| compound | space group | system | method | remark | calculated bandgap energy [eV] | lab value |
|---|---|---|---|---|---|---|
| AlGa$_5$N$_4$As$_2$ | Cm | - | r²SCAN | - | 0.00 | - |
| ZnHgCd$_4$Se$_6$ | P3m1 | - | B3LYP | - | 1.40 | - |
| PdPtTe4 | Pca21 | - | HSE06 | - | 0.00 | - |
| rhombohedral ordered HgS0.2Se0.2Te0.6 | #160 | biaxial ε_∥ = -0.8%, (0001) plane | HSE06 | - | 0.00 | - |
| Bi$_2$Eu$_2$Yb$_2$O | I4/mmm | (001) in-plane biaxial strain of +4.5% | PBEsol | 4f levels left out | 0.00 | - |
| Y4Te3S4 | C2/m | - | M06-HF | - | 7.05 | - |
| Al3SbO7 | R3m | on the lattice of Al3PO7 | GW (G0W0@HSE06) | - | 4.65 | - |
| Ge$_2$STe | R3m | (0001) in-plane biaxial strain of +1.5% | GW (G0W0@PBE) | - | 0.26 | - |
| SnZnCu$_2$S$_4$ | I$\bar{4}$ | -1.2% [110] uniaxial strain | HSE06 | - | 1.51 | - |
| SnFe$_2$ | P$\bar{3}$m1 | - | HSE06 | - | 0.00 | - |
| Ni$_4$PtCoW$_6$ | Amm2 | (100) in-plane biaxial strain of -3% | r²SCAN+SOC | - | 0.00 | - |
| Ge$_4$Zn$_2$O$_4$Br$_3$Cl | P1 | external pressure of 4 GPa | HSE06 | - | 2.98 | - |
| A15 V3Pd | Pm-3n | +3.38% shear strain between [001] and [110] | BEEF-vdW | - | 0.00 | unstrained V3Pd (A15, Pm-3n): band gap = 0 eV (a metal, no gap) |
| Ag$_2$MgSiTeSe$_3$ | Cm | - | OFR2 | - | 0.80 | - |
| PtZrHfS$_6$ | Cm | - | DD-PBE0 | - | 1.73 | - |
| CdPb2ZnO4 | Imm2 | at 2.5 GPa | LDA | - | 1.29 | - |
| AlInZn$_3$Se$_6$ | R3 | (0001) in-plane biaxial strain of -1.5% | LDA | - | 1.20 | - |
| TaCu$_3$S$_3$Te | R3m | -2% [1$\bar{1}$00] uniaxial strain | HSE06 | - | 2.45 | - |
| BiBa$_4$O$_6$ | R$\bar{3}$c | +2.4% biaxial strain parallel to (10$\bar{1}$0), zero out-of-plane strain | HSE06 | - | 0.00 | - |
| Pt$_4$WMoSi$_6$ | Pm | - | LDA | - | 0.00 | - |
| Zn$_2$Pb$_3$CdO$_6$ | Cmm2 | at the lattice parameters of CdSn$_3$Zn$_2$O$_6$ | HSE06 | - | 1.17 | - |
| Al$_6$W$_2$Ta | C222 | - | HSE06 | - | 0.00 | - |
| AlCaNO | Pca2$_1$ | - | HSE12 | - | 3.92 | - |
| InZnAuSe$_3$ | Cc | ordering with P1 symmetry, 71% of pairs unlike | r²SCAN0 | doubtful | 1.03 | - |
| CoPSe | P21/c | - | HSEsol | - | 0.85 | - |
| CoIr$_2$W | P4/mmm | - | SG4 | - | 0.00 | - |
| C22H24S2 | P-1 | - | GW (G0W0@r²SCAN) | - | 4.63 | - |
| Al$_5$Co$_2$Ta | I4/mmm | external pressure of 3 GPa | HSE06 | - | 0.00 | - |
| V$_2$TiHfSe$_2$Te$_6$ | P1 | at the lattice parameters of HfTiZr$_2$Se$_2$Te$_6$ | HSE06+D3(BJ) | - | 0.00 | - |
| Cu$_3$AsSeS$_3$ | Cm | - | HSE06 | doubtful | 0.49 | - |
| Al$_2$CaTe$_4$ | I422 | - | MS-B86bl | - | 1.75 | - |
| FeAsO4 | I41/a | at 6 GPa | HSE12 | - | 3.99 | - |